{"compound": "alpha-CsReO4", "space_group": "I41/amd", "method": "hybrid DFT (HSE06)", "optical permittivity ε_opt": 2.48, "refractive index n": 1.58, "birefringence": 0.006, "electronic zero-frequency reflectivity R(0)": 0.050, "electronic polarizability [Å³ per formula unit]": 10.2}